First-principles data

crystal; space group; system; theory; remark; result
HfZrO₄; Pc, #7; yttrium-strontium pair (YHf–SrHf), defect with net charge -1 in the polar orthorhombic polymorph, (001) planes occupied alternately by hafnium and zirconium; DFT (r2SCAN); -; "average net Bader charge of 2 oxygen atoms at a distance of 3.0 Å from the defect centre -1.33 e; Bader effective charge of an individual Zr atom at a distance of 3.1 Å from the defect center 2.64 e; Bader effective charge of an individual O atom at a distance of 3.4 Å from the defect center -1.36 e; Bader effective charge of an individual O atom at a distance of 3.5 Å from the defect center -1.32 e; Bader effective charge of an individual O atom at a distance of 3.8 Å from the defect center -1.34 e; Bader effective charge of an individual O atom at a distance of 3.9 Å from the defect center -1.36 e"
hydroxylated (0001) surface of hexagonal La₂O₃ with 10.0 OH groups per nm²; -; "surface O atom (bonded to 3 La, and to Hf of the adsorbate; 0.3 Å below the adsorbate-free surface's top heavy atom) beside the adsorbed product of the step O-Hf(NEtMe)3* + H2O → O-Hf(NEtMe)2(OH)* + HNEtMe (earlier: Hf(NEtMe)4 binds at O-H and loses NEtMe as HNEtMe), adsorption density 0.83 nm⁻²"; r²SCAN on r²SCAN+rVV10 geometries; "one of several forms of this termination; the surface is metastable, as it has a lower form; the product may have lower forms; a little less sure, as it converged slowly"; net Bader charge of the core-ionized oxygen atom, core-hole charge included -0.81 e
hydroxylated wurtzite ZnO(0001), with 5.6 bridging OH per nm²; -; "O atom (bonded to C; accepting an H bond from O) of intact adsorbed acetylacetone (enol), coverage 0.92 per nm²"; r²SCAN on r²SCAN+rVV10 geometries; "the slab has an unscreened polarization field; at best metastable, as a reacted form is lower; a bond of the surface opens"; "ground-state Bader charge of O -1.24 e; net Bader charge of the core-ionized oxygen atom, core-hole charge included -0.74 e; Bader electrons gained by the adsorbate upon core-hole creation (overestimates the charge transfer) 0.26"
α-cristobalite SiO2(101) with 4.9 single silanols per nm²; -; "surface O atom (bonded to Si, and to Zn of the adsorbate; 0.3 Å below the adsorbate-free surface's top heavy atom) beside the adsorbed product of the step O-ZnMe* + H → O-Zn(CH2)* + H2 (earlier: ZnMe2 binds at O-H and loses Me as CH4), coverage 0.61 per nm²"; r²SCAN on r²SCAN+rVV10 geometries; the product may have lower forms; "ground-state Bader charge of O -1.47 e; net Bader charge of the core-ionized oxygen atom, core-hole charge included -0.83 e"
HfO₂(1̄11) (monoclinic, clean surface); -; "surface O atom (bonded to 2 Hf, and to C of the adsorbate; level with the adsorbate-free surface's top heavy atom) beside intact adsorbed acetone, adsorption density 0.76 nm⁻²"; r²SCAN on r²SCAN+rVV10 geometries; a bond of the surface opens; "ground-state Bader charge of O -1.24 e; net Bader charge of the core-ionized oxygen atom, core-hole charge included -0.75 e"
rhombohedral LaAlO₃; R3̄c, #167; scandium at the aluminum position (ScAl), charge 0, atom: O with 1 Al at 1.84 Å, 1 Sc at 2.03 Å and 4 La at 2.49 to 2.97 Å, 2.0 Å from the defect; DFT (r2SCAN); -; "ground-state Bader charge of O -1.47 e; Bader charge difference Δq of O (defective minus pristine crystal) 0.08 e"
OH-terminated m-ZrO₂(1̄11) (4.5 bridging OH nm⁻²); -; "O atom (bonded to C and Si, and to Zr of the surface; accepting an H bond from O; one of 3 alike) of intact adsorbed Si(nPr)(OMe)3, adsorption density 0.75 nm⁻²"; r²SCAN on r²SCAN+rVV10 geometries; a bond of the surface opens; "ground-state Bader charge of O -1.38 e; net Bader charge of the core-ionized oxygen atom, core-hole charge included -0.81 e; Bader electrons gained by the adsorbate upon core-hole creation (overestimates the charge transfer) 0.15; initial-state O 1s CLS range over like atoms (max − min) 0.21 eV"
wurtzite BeO; -; fluorine-boron pair (FO–BBe), q = -2; DFT (r2SCAN); -; "Bader effective charge of an individual O atom at a distance of 2.7 Å from the defect center -1.67 e; Bader effective charge of an individual O atom at a distance of 2.8 Å from the defect center -1.67 e; Bader effective charge of an individual O atom at a distance of 2.9 Å from the defect center -1.71 e; Bader effective charge of an individual O atom at a distance of 3.0 Å from the defect center -1.69 e; average net Bader charge of 2 oxygen atoms at a distance of 3.1 Å from the defect centre -1.72 e; Bader effective charge of an individual Be atom at a distance of 3.4 Å from the defect center 1.72 e"
alpha-Al₂O₃; R3̄c, #167; lanthanum-carbon pair (LaAl–CAl), charge +1, atom: O with 1 C at 1.29 Å, 1 Al at 2.02 Å and 1 La at 2.58 Å, 1.3 Å from the defect; DFT (r2SCAN); -; "ground-state Bader charge of O -1.36 e; Bader charge difference Δq of O (defective minus pristine crystal) 0.31 e"
β-Ga₂O₃ (010) surface without adsorbates; -; "surface O atom (bonded to 2 Ga, and to Zr of the adsorbate; 0.1 Å below the adsorbate-free surface's top heavy atom; one of 2 alike) beside reacted ZrCl4 (split into Cl3Zr (on Ga and O) and Cl (on Ga)), adsorption density 0.73 nm⁻²"; r²SCAN on r²SCAN+rVV10 geometries; "the surface is metastable, as it has a lower form; other products may be lower"; "ground-state Bader charge of O -1.30 e; net Bader charge of the core-ionized oxygen atom, core-hole charge included -0.80 e"
added oxygen atom in amorphous Ni₆₀Nb₄₀; -; in one cell, at the most stable site, with nearby atoms Ni 2.03, Nb 2.07, Nb 2.14, Nb 2.15, Nb 2.15 Å away; DFT (r2SCAN); a learned potential made the glass; "O Bader charge -1.28 e; partial atomic volume Ω_O (rough estimate) 5.5 Å³; max. host atom displacement (Ni moves most) 0.52 Å"
clean AlN(101̄0); -; "O atom (bonded to C, and to Al of the surface; O-C 1.21 Å, O-surface Al 1.87 Å; one of 2 alike) of intact adsorbed W(CO)6, adsorption density 1.08 nm⁻²"; r²SCAN on r²SCAN+rVV10 geometries; "at best metastable, as a reacted form is lower; a bond of the surface opens"; "ground-state Bader charge of O -1.35 e; net Bader charge of the core-ionized oxygen atom, core-hole charge included -0.82 e; Bader electrons gained by the adsorbate upon core-hole creation (overestimates the charge transfer) 0.22; initial-state O 1s CLS range over like atoms (max − min) 0.10 eV"